DFT results

compound & space group & system & theory & result \\
\hline
ZrGa2Ge & I-4m2 & (112) surface & r²SCAN & surface energy γ 0.97 J m-2 \\
Y$_{4}$ZrN$_{4}$F$_{2}$ & P-3m1, No. 164 & - & r2SCAN+rVV10 & modulus of rigidity 93 GPa; elastic modulus 226 GPa \\
KAlSb$_{4}$ & Pnma, No. 62 & (0 0 1) slab & r²SCAN & surface energy γ 0.45 J m-2 \\
MnV$_{2}$O$_{7}$ & Pa-3, No. 205 & - & r2SCAN+U & net magnetic moment μ 0.00 μB per atom \\